amorphous HfO2 with 6.7 F per nm², reaction F* + Hf(MeCp)2Me(OMe) → OMe* + Hf(MeCp)2MeF (Hf(MeCp)2Me(OMe) = methoxo(methyl)bis(methylcyclopentadienyl)hafnium), 1.19 nm² cell, gas at 10 Pa by transition-state theory on r²SCAN+rVV10 (remark: not checked against measurements; one patch of a glass that a learned potential made; the slab has a lower form) -> −k$_B$ d ln k$_{des}$/d(1/T) of the gaseous product at 250 °C 1.04 eV, log10 A (s⁻¹) for desorption of the gaseous product at 250 °C 19.3, lg(k$_{des}$/s⁻¹) for gaseous product desorption, T = 250 °C 9.3